{"compound": "SrMgSn", "space_group": "Pnma", "method": "r²SCAN", "states at Fermi level with spin-orbit coupling [per eV per atom]": 0.03}
{"compound": "ThPt2Ge2", "space_group": "P4/nmm", "method": "r²SCAN", "states at Fermi level with spin-orbit coupling [per eV per atom]": 0.35}